First-principles data

Calculations on Hf5NbN6 (space group C2/m) with DFT (r2SCAN) yield an atomic volume of 11.4 Å³ per atom.
Calculations on KCu3MnS4 (space group P-43m) (-0.75% biaxial strain parallel to (001)) with DFT (PBEsol) yield an atomic volume of 20.4 Å³ per atom.